* AgBi2FS3 in P2_1/m, phosphorus-for-sulfur substitution (6-fold site), site fraction 1/12: r2SCAN+D3(BJ)+SOC substitution energy 1.62 eV
* OZr3 in R-3c, palladium-for-zirconium substitution, site fraction 1/24: BEEF-vdW (remark: doubtful: it includes the strain energy of another functional's geometry) substitution energy 0.83 eV